First-principles data

formula & space group & case & theory & remark & result \\
\hline
YAlN2 & P3m1 & -1.6% biaxial strain in the (0001) plane & PET-OMAD-S (machine-learned potential) & - & volume 13.8 Å³ per atom \\
ordered TlCl0.5Br0.5 & #123 & - & PBE & - & mean electronic relative permittivity 5.402; long-wavelength refractive index (mean over directions) 2.324 \\
ordered Sn0.75Si0.25O2 & #65 & - & SevenNet-0 (machine-learned potential) & - & energy of formation -1.86 eV per atom \\
B2 RuAl & Pm-3m & at 5 GPa & PBE & - & density of states within about 0.2 eV of the Fermi level 0.779 states/eV per atom; mean Fermi velocity 5.637 10⁵ m/s; Drude plasma energy (mean over directions) 7.835 eV; resistivity times mean free path, ρλ (mean over directions) 5.538 10⁻¹⁶ Ω m² \\
zirconium diantimonide (ZrSb2) & #70 & (100) plane strained biaxially by -1.5% & MACE-MPA-0 (machine-learned potential) & - & energy relative to the unstrained cell 6.108 meV/atom; mean in-plane stress, positive in tension -2.920 GPa \\
VRu & Pm-3m & on the lattice of VFe & PBE & - & mean distance to the nearest neighbour 2.493 Å; mean distance from the Ru site to its 8 nearest neighbours 2.493 Å \\
GaInTe3 & #12 & - & r2SCAN & - & volume 31.9 Å³ per atom \\
TiOHCl & Pmm2 & +1.6% biaxial strain in the (001) plane, other dimensions held & LDA & doubtful & energy relative to the unstrained cell 4.800 meV/atom; mean in-plane stress, positive in tension 4.123 GPa \\